BaF2 (space group Fm-3m, no. 225), C1 fluorite lattice, fully relaxed shear along [110] on the (001) plane by r2SCAN -> distance between the F-F neighbours that the load stretches most (at 0% shear strain) 3.097 Å, distance between the F-F neighbours that the load stretches most (at 1.4% shear strain) 3.098 Å, distance between the F-F neighbours that the load stretches most (at 3.5% shear strain) 3.103 Å, distance between the F-F neighbours that the load stretches most (at 7% shear strain) 3.124 Å, distance between the F-F neighbours that the load stretches most (at 10.5% shear strain) 3.159 Å, distance between the F-F neighbours that the load stretches most (at 14% shear strain) 3.206 Å